DFT results

Compound & System & Functional & Remark & Core-level Pt 4f7/2 binding-energy shift (relative to Pt bonded to 8 C in gaseous Pt(MeCp)Me3) [eV] \\
\hline
Si$_{0.5}$Ge$_{0.5}$(100)-p(2×2) (clean, asymmetric-dimer model) & Pt atom (in C8H13Pt; bonded to 3 C, and to Ge of the surface) of reacted Pt(MeCp)Me3 (split into C8H13Pt (on Ge and Si) and CH3 (on Si)), surface concentration Γ = 0.82 nm⁻² & PBEsol ΔSCF on r2SCAN+rVV10 geometries & not checked against measurements; one random arrangement of the alloy; other products may be lower; less sure, as electrons probably drifted into a level that the hole pulls down; less sure for a transition metal in a compound & -1.28 \\